Formula; System; Functional; Remark; Result
the gas-phase dissociation SnMe3(OiPr) → SnMe2(OiPr) + CH3; -; r2SCAN-D4//ωB97X-D3(BJ); not checked against measurements; bond strength (BDE, 0 K) 2.60 eV
unimolecular gas-phase decomposition of Zr(NH2)3 to Zr(NH2)2 + NH2; -; ωB97M-V//ωB97X-D3(BJ); "not checked against measurements; a ground state's spin is unsure; spin-contaminated"; bond strength (BDE, 0 K) 4.49 eV
isolated Cu(ads) on biaxially strained Ta(110) (ε = −1.5%, compressive); -; PBEsol; the same calculation in r2SCAN+rVV10 missed its lab check on metal adatoms; E_ads (vs. isolated atom, negative = bound) -4.004 eV
CF4 adsorbed on Si(100)-(2×1), with one Cl on each dimer atom; coverage 0.85 per nm², intact; r2SCAN+rVV10; -; "adsorbate net charge from Bader analysis -0.01 e; vacuum level shift upon adsorption -0.01 eV"